DFT results

Cd4S7 (No. 146)
functional: r2SCAN
net spin moment: 0.0 Bohr magnetons per atom

HfZnN2 (No. 166)
functional: r2SCAN
net spin moment: 0.0 Bohr magnetons per atom

ScSiTe (No. 164)
functional: r2SCAN
net spin moment: 0.0 Bohr magnetons per atom

Ba2SeF2 (No. 139)
functional: r2SCAN+rVV10
net spin moment: 0.0 Bohr magnetons per atom

bixbyite In2O3 (Ia-3)
functional: r2SCAN+rVV10
net spin moment: 0.0 Bohr magnetons per atom

Rh2Ge3Te3 (No. 29)
functional: r2SCAN+rVV10
net spin moment: 0.0 Bohr magnetons per atom

MoVC (No. 156)
functional: r2SCAN
net spin moment: 0.0 Bohr magnetons per atom

Ni3CsGe3 (No. 164)
functional: r2SCAN+rVV10
remark: the magnetic order is undecided
net spin moment: 0.0 Bohr magnetons per atom

ordered Na1.5Li0.5Mo3Se4 (No. 2)
functional: r2SCANh
net spin moment: 0.0 Bohr magnetons per atom

Ba3AgS2 (Cmcm)
functional: r2SCAN+rVV10
net spin moment: 0.0 Bohr magnetons per atom

CoSc3 (No. 62)
functional: r2SCAN
remark: the magnetic order is undecided
net spin moment: 0.0 Bohr magnetons per atom

Ba3NaGe4 (No. 59)
functional: r2SCAN
net spin moment: 0.0 Bohr magnetons per atom